Computed values

When hexagonal Zr5NiSn3 (space group P63/mcm) is calculated with the Boltzmann equation for a metal (on r²SCAN's electron-phonon coupling, with PBEsol's spin-orbit correction), the mean free path of electrons at 300 K in r2SCAN, with any correction for spin-orbit coupling is 1.3 nm, the phonon-limited resistivity at 300 K is 156.76 μΩ cm, the resistivity at 300 K of a square wire 8 nm wide in r2SCAN, with any correction for spin-orbit coupling is 79.8 μΩ cm, the Drude lifetime of the electrons at 300 K in r2SCAN, with any correction for spin-orbit coupling is 3.8 fs, the ratio of the highest to the lowest resistivity by direction in r2SCAN, with any correction for spin-orbit coupling is 4.62 and the phonon-limited resistivity at 300 K along the best direction in r2SCAN, with any correction for spin-orbit coupling is 74.88 μΩ cm. When cubic Pt7Sn (space group Fm-3m) is calculated with the Boltzmann equation for a metal (on r²SCAN's electron-phonon coupling, with PBEsol's spin-orbit correction), the mean free path of electrons at 300 K in r2SCAN, with any correction for spin-orbit coupling is 3.8 nm, the phonon-limited resistivity at 300 K in r2SCAN, with any correction for spin-orbit coupling is 33.30 μΩ cm, the resistivity at 300 K of a square wire 8 nm wide in r2SCAN, with any correction for spin-orbit coupling is 44.6 μΩ cm, the Drude lifetime of the electrons at 300 K in r2SCAN, with any correction for spin-orbit coupling is 10.0 fs, the ratio of the highest to the lowest resistivity by direction in r2SCAN, with any correction for spin-orbit coupling is 1.00 and the phonon-limited resistivity at 300 K along the best direction in r2SCAN, with any correction for spin-orbit coupling is 33.30 μΩ cm. We ran phonons alone in r²SCAN, at 300 K on tetragonal Y2RuCd (space group P4/mmm) and found that its mean free path of electrons at 300 K in r2SCAN, with any correction for spin-orbit coupling is 6.8 nm and its phonon-limited resistivity at 300 K in r2SCAN, with any correction for spin-orbit coupling is 20.02 μΩ cm. We ran phonons alone in r²SCAN, at 300 K on Mg2Si (space group Pnma) and found that its mean free path of electrons at 300 K in r2SCAN, with any correction for spin-orbit coupling is 10.7 nm and its phonon-limited resistivity at 300 K in r2SCAN, with any correction for spin-orbit coupling is 59.57 μΩ cm.